Simulation summary

A neutral vacancy on the iodine sublattice (V_I) (5-fold site) in Li₂MgI₄ (space group #65) (42-atom cell, from the pure elements) was studied in r2SCAN+rVV10 (remark: doubtful: it includes the strain energy of another functional's geometry), where its formation energy equals 3.99 eV.

Within r2SCAN+SOC, a neutral vacancy on the germanium sublattice (V_Ge) in LaIr₂GeSi (space group #107) (25-atom cell, from the pure elements) (remark: doubtful: it includes the strain energy of another functional's geometry) is found to have a formation energy of 2.71 eV.